DFT results

| crystal | symmetry | system | functional | remark | result |
|---|---|---|---|---|---|
| the reaction BBr2* → BBr* + Br* on Mo(110) | - | - | harmonic transition-state theory on optB88-vdW//rev-vdW-DF2 | the same calculation in rev-vdW-DF2 missed its lab check on barriers; no saddle, as the path falls straight to the products; a reactant or product has no intact minimum | log10 of the reverse rate constant in s⁻¹ at 300 °C, per site at unit coverages 0.7 |
| solution reaction H2O + SiF3(OGa(OH)2(H2O)) → SiF3(OH) + Ga(OH)3(H2O) (solvent: water) | - | un-ionized molecules at 1 M in pure water, without explicit solvation | r2SCAN-D4/SMD//B3LYP-D4 | checked against only a few measurements | reaction Gibbs energy Δ_rG at 25 °C 20.3 kJ mol⁻¹ |
| reaction Rh(hfac)(CO)2* → Rh(hfac)(CO)* + CO* on Rh(111) precovered with 5.7 NH per nm² | - | 1.57 nm² cell, hfac: hexafluoroacetylacetonate | optB88-vdW//rev-vdW-DF2 | the same calculation in rev-vdW-DF2 missed its lab check on clean surfaces' barriers | activation barrier relative to the adsorbed reactant 0.36 eV; transition-state level on the energy profile, with the gas-phase reactant as zero -2.58 eV; change in transition-state energy from the clean surface, with both energies relative to the gas 0.46 eV |
| CH3OH* → CH2OH* + H* step on an Ir(111) slab with 2.5 Me-amd per nm² already adsorbed | - | 1.61 nm² cell, Me-amd: N,N'-dimethylacetamidinate | RPBE//rev-vdW-DF2 | it binds differently on the clean surface; the clean surface's cell may differ in width | change in transition-state energy from the clean surface, with both energies relative to the gas 0.45 eV |
| w-aluminium nitride | - | vacancy on the Al sublattice neighboring a vacancy on the N sublattice (V(Al)–V(N)), spin magnetic moments of 1 and 0 μB in charge states +1 and 0, respectively, metastable in charge state 0 | r2SCAN + one-dimensional multiphonon theory with HSE06 coupling | from an extrapolated curve; such values missed their lab check badly, and real capture can be far faster | direct nonradiative multiphonon hole capture cross section at room temperature, initial charge state 0 7.9e-18 cm² |
| the aqueous cleavage of the Si-O bond of Si(OH)2F-OH by HF2⁻ with NH4⁺ | - | 3 further explicit waters, etchant at 1 mol/L, its parts already together, associative path | LC-ωPBE-D3(BJ)/SMD//B3LYP-D4 | this method missed its lab check; in ωB97M-V/SMD it lies below a neighboring minimum, so is no barrier from that side | ΔG of TS2 vs. separated reactants (H transfer, 25 °C) 14.9 kJ mol⁻¹ |
| aqueous reaction of water with the SiO2 model cluster SiF3-OSi(OH)3 that breaks the Si–O bond | - | model with 4 extra explicit waters, reacting associatively in pure water | r2SCAN-D4/SMD//B3LYP-D4 | this method missed its lab check | Gibbs free energy barrier at 25 °C (largest rise from the reactants or any preceding minimum) 38.8 kJ mol⁻¹; lg(k/s⁻¹) per bond from Eyring theory in pure H2O at 25 °C 6.0 |
| the reaction Ti(C6H6)2* → Ti(cyclo[CCHCHCHCHCH])(C6H6)* + H* on Si-terminated C54-TiSi2(111) precovered with 1.7 C6H6 per nm² | - | 1.82 nm² cell | optB88-vdW//rev-vdW-DF2 | the same calculation in rev-vdW-DF2 missed its lab check on clean surfaces' barriers; the barrier may be too low, as DFT didn't follow the whole path; any barrier to entering the layer is left out | transition-state level on the energy profile, with the gas-phase reactant as zero -0.80 eV |
| bare Ti(0001) substrate | - | ordered monolayer of the amine C8H19N (R-NH2 → RNH2*, R = octyl), areal density 3.85 nm⁻², 2-molecule supercell | rev-vdW-DF2 | this kind of calculation missed its lab check; r2SCAN+rVV10's magnetism here may be an artefact; such tilts were far too large; without spin, though the layer may be magnetic | mean polar angle of the tail axes w.r.t. the surface normal 50 degrees |
| reaction Sc(N(CH3)2)* → Sc(CH3NCH2)* + H* on Sc/Si-terminated ScSi(010) (axes c < a < b) | - | - | harmonic transition-state theory on optB88-vdW//rev-vdW-DF2 | the same calculation in rev-vdW-DF2 missed its lab check on barriers; the barrier may be too low, as DFT didn't follow the whole path | 200 °C forward rate constant, log10(k/s⁻¹) 7.4; 300 °C forward rate constant, log10(k/s⁻¹) 8.4; 400 °C forward rate constant, log10(k/s⁻¹) 9.0; log10 of the reverse rate constant in s⁻¹ at 300 °C, per site at unit coverages 3.5 |
| hafnium(IV) oxide | #29 | Ta incorporated on the Hf sublattice (Ta(Hf)), charge 0, spin 1/2, about C1 symmetry, nucleus: Hf with 7 O at 2.04 to 2.25 Å, 3.52 Å from the atom with the most spin | PBEsol on HSE06 geometries | the electron may be partly the host's own | local spin population from Voronoi analysis 0.005 electrons |
| near-interface H interstitial in the o-HfO2(100)/a-SiO2 stack | - | 3.5 Å into the orthorhombic HfO2 from interface 1, bonded to 1 O at charge +1, bonded to 3 Hf at charge -1, Fermi level at the VBM of orthorhombic HfO2, against H2 molecules | HISS | one site in one model; the H stays a proton, with its electrons on the stack's own atoms; not checked against measurements | formation energy of the 0 charge state 2.99 eV |
| hafnium zirconate | #7 | Ga incorporated on the Hf sublattice neighboring Ti incorporated on the Hf sublattice (Ga(Hf)–Ti(Hf)), polar orthorhombic, layer-by-layer Hf/Zr ordering on (001), defect charge -1 | DFT-r2SCAN | such values missed their lab check, which had only other elements | initial-state Hf 4f core-level binding energy shift relative to the pristine crystal for an atom 3.9 Å from the defect center -0.25 eV; initial-state Zr 3d core-level binding energy shift relative to the pristine crystal for an atom 5.2 Å from the defect center -0.30 eV; initial-state Hf 4f core-level binding energy shift relative to the pristine crystal for an atom 5.5 Å from the defect center -0.34 eV |
| O diffusion along a Σ9 symmetric tilt grain boundary in bcc Nb with (114) boundary plane and [1-10] tilt axis | - | - | RPBE | the same calculation in r2SCAN missed its lab check | diffusion barrier of interstitial O along [1-10] 0.91 eV; diffusion barrier of interstitial O along [22-1] 1.03 eV |
| interstitial H in amorphous In-W oxide (In:W = 5:1) | - | 165-atom sample no. 2, Fermi level at the conduction band minimum, against ½H2 | DFT-r2SCAN | a learned potential made the glass; not checked against measurements | defect formation energy at the lowest-energy site, q = +1 -1.21 eV; lowest formation energy over sites at charge -1, considering only hydride configurations at -1 0.58 eV |
| hydroxylated bixbyite In2O3(111), with 3.4 bridging OH per nm² | - | surface In atom (bonded to 5 O, and to Cl of the adsorbate; 1.7 Å below the adsorbate-free surface's top heavy atom; one of 2 alike) beside reacted SiMe3Cl (split into C3H9Si (on O) and Cl (on In)), coverage 0.56 per nm² | r2SCAN ΔSCF on r2SCAN+rVV10 geometries | its lab check passed, but had no case like this; other products may be lower | In 3d5/2 BE shift from the substrate signal 0.42 eV; initial-state component of the In 3d5/2 binding energy shift with respect to the substrate line 0.39 eV; In 3d5/2 XPS shift due to final-state effects, measured from the substrate's own peak 0.03 eV |